Computed values

Compound & Case & Method & Remark & Result \\
\hline
HF-induced splitting of Ge(SiH$_{3}$)(OH)F-SiH$_{3}$ (SiGe model cluster) at its Ge–Si bond under aqueous conditions & 3 further explicit waters, etchant at 1 mol/L, associative path & ωB97M-V/C-PCM//B3LYP-D4 & this method missed its lab check & reactant-complex free energy at 25 °C, referenced to the free reactants 22.4 kJ/mol; free energy of intermediate 1 (adduct) at 25 °C with respect to the separated reactants 33.5 kJ/mol; Gibbs free energy of TS2 (Ge–Si bond cleavage) relative to the separated reactants at 25 °C 173.9 kJ/mol; G(INT2) − G(separated reactants) at 25 °C (bond broken, new group on the center) 157.8 kJ/mol; TS3 Gibbs energy vs. free reactants (2 H transfers, 25 °C) 165.6 kJ/mol; ΔG$_{PC}$ relative to isolated reactants (T = 25 °C) -12.2 kJ/mol \\
cleavage of the Si–C bond in Si(OSiH$_{3}$)$_{2}$(OH)-CH$_{3}$, a molecular model of low-k organosilicate glass, by the NH$_{2}$O⁻ ion in water & 3 further explicit waters, etchant at 1 mol/L, associative path & PBE0-D3(BJ)/SMD//B3LYP-D4 & this method missed its lab check & reactant-complex free energy at 25 °C, referenced to the free reactants -17.9 kJ/mol; Gibbs energy of the first transition state relative to the separated reactants (2 Si-O bonds form and H transfer, 25 °C) 117.0 kJ/mol; relative Gibbs energy of the intermediate adduct (25 °C, separated reactants taken as zero) 78.0 kJ/mol; ΔG$_{TS2}$ relative to the free reactants (Si-C breaking with H transfer, T = 25 °C) 133.9 kJ/mol; ΔG$_{PC}$ relative to isolated reactants (T = 25 °C) -84.1 kJ/mol \\
aqueous acid attack by H$_{3}$O⁺ on cluster-modeled SiO$_{2}$ (Si(OSiH$_{3}$)F$_{2}$-OSiH$_{3}$) with hydrolytic Si-O bond rupture & 2 further explicit waters, etchant at 1 mol/L, associative path & LC-ωPBE-D3(BJ)/SMD//B3LYP-D4 & this method missed its lab check; probably too high, as the hydronium must stay beside the bond & reactant-complex free energy at 25 °C, referenced to the free reactants 35.9 kJ/mol; ΔG of TS1 for Si-O bond formation at 25 °C with respect to the separate reactants 81.5 kJ/mol; free energy of intermediate 1 (adduct) at 25 °C with respect to the separated reactants 75.7 kJ/mol; free energy of the hydrogen-transfer transition state TS2 with respect to the isolated reactants at 25 °C 76.0 kJ/mol; Gibbs free energy of the second intermediate (adduct) relative to the separated reactants at 25 °C 75.8 kJ/mol; ΔG(INT3, adduct) vs. separated reactants at 25 °C 79.4 kJ/mol \\
aqueous cleavage of the Si-O bond of Si(OH)3-OAs(OH)2 (a cluster model of arsenic-doped oxide) by two HF & 3 further explicit waters, etchant at 1 mol/L, its parts already together, associative path & PBE0-D3(BJ)/SMD//B3LYP-D4 & this method missed its lab check & reactant-complex free energy at 25 °C, referenced to the free reactants 11.0 kJ/mol; ΔG of TS1 for Si-F bond formation at 25 °C with respect to the separate reactants 55.9 kJ/mol; free energy of intermediate 1 (adduct) at 25 °C with respect to the separated reactants 25.4 kJ/mol; G$_{rel}$ of the 2nd TS (2 H transfers, T = 25 °C, zero at isolated reactants) 43.8 kJ/mol; Gibbs free energy of the second intermediate (adduct) relative to the separated reactants at 25 °C 36.7 kJ/mol; Gibbs free energy change from the isolated reactants to transition state 3 (silicon–oxygen bond scission) at 25 °C 38.6 kJ/mol \\
the aqueous oxidation of the Si-H bond of SiH(SiH3)2-H (a cluster model of silicon) by H2O2 & 6 further explicit waters, etchant at 1 mol/L, multistep oxidation & r²SCAN-D4/SMD//B3LYP-D4 & this method missed its lab check & reactant-complex free energy at 25 °C, referenced to the free reactants 29.7 kJ/mol; ΔG of TS1 for Si-O bond formation at 25 °C with respect to the separate reactants 92.8 kJ/mol; relative Gibbs energy of the intermediate adduct (25 °C, separated reactants taken as zero) 82.8 kJ/mol; free energy of the second transition state (H–O bond forming, Si–H and O–O bonds breaking, hydrogen transfer) with respect to the isolated reactants at 25 °C 99.8 kJ/mol; ΔG$_{PC}$ relative to isolated reactants (T = 25 °C) -380.9 kJ/mol \\
H$_{3}$O⁺-assisted Si–O bond scission of Si(OH)F$_{2}$-OH by aqueous H$_{3}$PO$_{4}$ & 3 further explicit waters, etchant at 1 mol/L, its parts already together, associative path & PBE0-D3(BJ)/SMD//B3LYP-D4 & this method missed its lab check & reactant-complex free energy at 25 °C, referenced to the free reactants 24.2 kJ/mol; ΔG of TS1 for Si-O bond formation at 25 °C with respect to the separate reactants 46.5 kJ/mol; free energy of intermediate 1 (adduct) at 25 °C with respect to the separated reactants 22.7 kJ/mol; free energy of the hydrogen-transfer transition state TS2 with respect to the isolated reactants at 25 °C 40.8 kJ/mol; Gibbs free energy of the second intermediate (adduct) relative to the separated reactants at 25 °C 37.0 kJ/mol; Gibbs free energy change from the isolated reactants to transition state 3 (silicon–oxygen bond scission) at 25 °C 44.9 kJ/mol \\
H$_{3}$PO$_{4}$-mediated hydrolytic cleavage of the Ge–H bond of GeH$_{3}$-H in water & 3 further explicit waters, etchant at 1 mol/L, direct path with no adduct & r²SCAN-D4/SMD//B3LYP-D4 & this method missed its lab check & reactant-complex free energy at 25 °C, referenced to the free reactants 31.6 kJ/mol; ΔG‡ vs. separated reactants (Ge–O formation, Ge–H cleavage, 2 H transfers, 25 °C) 149.4 kJ/mol; ΔG$_{PC}$ relative to isolated reactants (T = 25 °C) 18.8 kJ/mol \\
aqueous OH⁻ attack on the Si-H bond of SiH$_{2}$(SiH$_{3}$)-H, a cluster model of silicon, in the presence of N(CH$_{3}$)$_{4}$⁺ & 3 further explicit waters, etchant at 1 mol/L, its parts already together, associative path & PBE0-D3(BJ)/SMD//B3LYP-D4 & this method missed its lab check & reactant-complex free energy at 25 °C, referenced to the free reactants 25.4 kJ/mol; ΔG of TS1 for Si-O bond formation at 25 °C with respect to the separate reactants 48.4 kJ/mol; relative Gibbs energy of the intermediate adduct (25 °C, separated reactants taken as zero) 32.9 kJ/mol; ΔG$_{TS2}$ (Si-H breaking + H transfer, T = 25 °C, relative to the free reactants) 58.0 kJ/mol; ΔG$_{PC}$ relative to isolated reactants (T = 25 °C) -52.6 kJ/mol \\
the aqueous cleavage of the Si-H bond of Si-H at a corner of a ten-atom cage cut from silicon and capped with H, as on a (111) face (a cluster model of silicon) by water (helped by NH3) & 3 further explicit waters, etchant at 1 mol/L, associative path & r²SCAN-D4/SMD//B3LYP-D4 & this method missed its lab check & reactant-complex free energy at 25 °C, referenced to the free reactants 29.7 kJ/mol; Gibbs energy of activation for TS1 measured from the separated reactants (Si-O formation and H transfer, 25 °C) 77.9 kJ/mol; free energy of intermediate 1 (adduct) at 25 °C with respect to the separated reactants 65.7 kJ/mol; Gibbs free energy of TS2 (Si–H bond cleavage) relative to the separated reactants at 25 °C 104.7 kJ/mol; G(INT2) − G(separated reactants) at 25 °C (bond broken, new group on the center) 80.7 kJ/mol; ΔG$_{PC}$ relative to isolated reactants (T = 25 °C) -30.8 kJ/mol \\
TaO(OH)$_{2}$-NHTaO(OH)$_{2}$ + HF reaction in water (Ta–N cleavage, cluster model of an oxidized Ta nitride surface) & 3 further explicit waters, etchant at 1 mol/L, a path on which the metal first binds the new group & ωB97M-V/C-PCM//B3LYP-D4 & this method missed its lab check; includes the metal's uptake of water; the metal may hold too few waters; forms with a further bridge, which can be much lower, were left out & reactant-complex free energy at 25 °C, referenced to the free reactants -119.5 kJ/mol; Gibbs energy of activation for TS1 measured from the separated reactants (Ta-F formation and H transfer, 25 °C) -116.9 kJ/mol; G(intermediate) − G(separated reactants) at 25 °C (bond intact, new non-aqua ligand on the metal) -206.4 kJ/mol; G$_{rel}$ of transition state 2 (H transfer and Ta–N bond rupture, 25 °C, zero at the isolated reactants) -137.1 kJ/mol \\
Si–Si bond cleavage by aqueous NH$_{2}$O⁻ at the (100)-like SiHF-Si edge site of the H-terminated Si10 cage cluster & 3 further explicit waters, etchant at 1 mol/L, associative path & r²SCAN-D4/SMD//B3LYP-D4 & this method missed its lab check & reactant-complex free energy at 25 °C, referenced to the free reactants 16.9 kJ/mol; free energy of intermediate 1 (adduct) at 25 °C with respect to the separated reactants -35.9 kJ/mol; Gibbs free energy ΔG at 25 °C of the second transition state, in which the Si–O bond forms and hydrogen is transferred, referenced to infinitely separated reactants 4.9 kJ/mol; Gibbs free energy of the second intermediate (adduct) relative to the separated reactants at 25 °C -14.0 kJ/mol; relative Gibbs energy of transition state 3 (separated reactants = 0), Si–Si bond cleavage, 25 °C -12.4 kJ/mol; G$_{rel}$ of intermediate 3 (bond cleaved, new substituent on the central atom, 25 °C, zero at isolated reactants) -29.5 kJ/mol \\
the aqueous cleavage of the Si-N bond of Si(SiH3)2(NH2)-NHSiH3 (a cluster model of silicon-rich nitride) by F⁻ & 3 further explicit waters, etchant at 1 mol/L, associative path & LC-ωPBE-D3(BJ)/SMD//B3LYP-D4 & this method missed its lab check & reactant-complex free energy at 25 °C, referenced to the free reactants 29.2 kJ/mol; ΔG of TS1 for Si-F bond formation at 25 °C with respect to the separate reactants 45.8 kJ/mol; free energy of intermediate 1 (adduct) at 25 °C with respect to the separated reactants 47.2 kJ/mol; free energy of the hydrogen-transfer transition state TS2 with respect to the isolated reactants at 25 °C 73.6 kJ/mol; Gibbs free energy of the second intermediate (adduct) relative to the separated reactants at 25 °C 75.5 kJ/mol; ΔG$_{PC}$ relative to isolated reactants (T = 25 °C) 25.1 kJ/mol \\
aqueous-phase Hf–O bond scission in the cluster model Hf(OH)$_{3}$–OZr(OH)$_{3}$ of doped or mixed HfO$_{2}$, etchant H$_{2}$O$_{2}$ with its O–O bond unbroken & 3 further explicit waters, etchant at 1 mol/L, a path on which the metal first binds the new group & ωB97M-V/C-PCM//B3LYP-D4 & this method missed its lab check; includes the metal's uptake of water; the metal may hold too few waters; forms with a further bridge, which can be much lower, were left out & reactant-complex free energy at 25 °C, referenced to the free reactants -110.5 kJ/mol; ΔG of TS1 for Hf-O bond formation at 25 °C with respect to the separate reactants -97.2 kJ/mol; ΔG for forming the first intermediate, with the bond unbroken and a new non-water ligand on the metal, from the separate reactants at 25 °C -137.7 kJ/mol; second-intermediate free energy referenced to the free reactants (bond not yet broken, entering group other than water bonded to the metal, 25 °C) -159.3 kJ/mol; Gibbs free energy of the third intermediate (bond intact, new non-water ligand on the metal) relative to the separated reactants at 25 °C -149.0 kJ/mol \\
hydrolytic Si–N bond cleavage in the silicon nitride model cluster Si(NHSiH$_{3}$)$_{2}$(OH)–NHSiH$_{3}$ by water with CH₃COOH assistance in the aqueous phase & 3 further explicit waters, etchant at 1 mol/L, associative path & PBE0-D3(BJ)/SMD//B3LYP-D4 & this method missed its lab check & reactant-complex free energy at 25 °C, referenced to the free reactants 15.4 kJ/mol; Gibbs energy of activation for TS1 measured from the separated reactants (Si-O formation and H transfer, 25 °C) 62.1 kJ/mol; relative Gibbs energy of the intermediate adduct (25 °C, separated reactants taken as zero) 29.0 kJ/mol; ΔG$_{PC}$ relative to isolated reactants (T = 25 °C) -17.5 kJ/mol \\
Sn–N hydrolysis step in wet etching of surface-oxidized tin nitride by aqueous acid (H$_{3}$O⁺ on the Sn(OH)$_{3}$-NHSn(OH)$_{3}$ cluster) & 3 further explicit waters, etchant at 1 mol/L, hydrolysis & PBE0-D3(BJ)/SMD//B3LYP-D4 & this method missed its lab check; includes the metal's uptake of water; the metal may hold too few waters; forms with a further bridge, which can be much lower, were left out & reactant-complex free energy at 25 °C, referenced to the free reactants -92.4 kJ/mol; ΔG$_{PC}$ relative to isolated reactants (T = 25 °C) -120.9 kJ/mol \\
H$_{2}$O$_{2}$ oxidation of the Si-Si bond in SiH$_{3}$-SiH$_{3}$, a cluster model of silicon, in water & 6 further explicit waters, etchant at 1 mol/L, multistep oxidation & LC-ωPBE-D3(BJ)/SMD//B3LYP-D4 & this method missed its lab check & reactant-complex free energy at 25 °C, referenced to the free reactants 32.3 kJ/mol; ΔG‡(TS1) relative to separated reactants (Si–O formation + 2 H transfers, 25 °C) 103.3 kJ/mol; relative Gibbs energy of the intermediate adduct (25 °C, separated reactants taken as zero) 94.4 kJ/mol; TS2 free energy at 25 °C referenced to infinitely separated reactants (Si-O bond making, Si-Si and O-O bond breaking, 2 H transfers) 152.8 kJ/mol; ΔG$_{PC}$ relative to isolated reactants (T = 25 °C) -461.1 kJ/mol \\